Calculated properties

## ordered In₀.₅Al₀.₅P₀.₈₇₅As₀.₁₂₅ (space group Pm), substitutional Ga on the In site (Ga_{In}) (site 3 of 4), substitution level 1/8
HSE06 results
remark: doubtful: it includes the strain energy of another functional's geometry
ΔE_sub: -0.4 eV

## Li₂SrAg₂P₂ (101̄1) surface (space group R3̄m), 11.0 Å thick film
r2SCAN results
calculated smallest valence-to-conduction band gap at the same k-point: 0.556 eV

## FePdNi (space group P6̄m2)
HSE06 results
mean atomic volume: 13 Å³ per atom

## Ti₃V (001) surface (space group Cmcm), 8.5 Å thick film
PBEsol results
work function Φ: 4.3 eV